Computed values

ordered GaGeTe0.75S0.25 (Pm) / DFT-LDA / mixing energy relative to GaGeTe and GaGeS in the R-3m structure 8.107 meV atom⁻¹